Simulation summary

| compound | case | functional | remark | reaction energy from the separated reactants to the adsorbed products, with the surface annealed [eV] |
|---|---|---|---|---|
| amorphous HfO2 with 6.7 OH/nm² | reaction LaCp3 → La(C5H5)2* + C5H5* (LaCp3 = tris(cyclopentadienyl)lanthanum), cell footprint 1.19 nm² | ωB97M-V//r²SCAN+rVV10 | not checked against measurements; one patch of a glass that a learned potential made | -1.50 |